Computed values

We ran r2SCAN meta-GGA on Ti6N5 (10-1) (C2/m) and found that its E_surf is 1.69 J/m^2.

When Hg2CdS3 (101) (Cc) is calculated with r2SCAN meta-GGA, the E_surf is 0.32 J/m^2.

When MgIn2SnN4 (111) (I-42m) is calculated with r2SCAN meta-GGA (remark: may be polar), the E_surf is 1.96 J/m^2.

When BaBi3Fe3TiO12 (10-17) (R3) is calculated with r²SCAN+U, the E_surf is 0.96 J/m^2.

We ran r2SCAN meta-GGA on Zr2Te3 (131) (C2/m) and found that its E_surf is 0.42 J/m^2.

When Ba2CuO2I (210) (P21/m) is calculated with r2SCAN meta-GGA, the E_surf is 0.35 J/m^2.

We ran r2SCAN meta-GGA on LaAu3Si2 (20-21) (P6/mmm) (remark: perhaps lowered by a distortion) and found that its E_surf is 0.73 J/m^2.

We ran r²SCAN+rVV10 on the (310) surface of TlIn3Se4 (I422) and found that its E_surf is 0.37 J/m^2.

When Sc2Sn2O7 (111) (P21/c) is calculated with r2SCAN meta-GGA, the E_surf is 1.02 J/m^2.

We ran r²SCAN+rVV10 on Y4Ga2O9 (11-1) (P21/c) and found that its E_surf is 1.41 J/m^2.

When SrZrSi2O7 (110) (P21/c) is calculated with r2SCAN meta-GGA, the E_surf is 1.23 J/m^2.

When ordered CdGeAs1.5P0.5 (201) (C2) is calculated with r2SCAN meta-GGA, the E_surf is 0.65 J/m^2.

We ran r2SCAN meta-GGA on Ta2Ni3Se8 (110) (Pbam) (non-spin-polarized) and found that its E_surf is 0.16 J/m^2.

We ran r²SCAN+rVV10 on RhSbAs (001) (P21/c) and found that its E_surf is 1.34 J/m^2.

We ran r2SCAN meta-GGA on the (10-11) face of Al3O3(PO4) (R3m) (remark: may be polar) and found that its E_surf is 2.01 J/m^2.

We ran r2SCAN meta-GGA on the (116) surface of Pd5Ag2Sb (I4/mmm) and found that its E_surf is 1.26 J/m^2.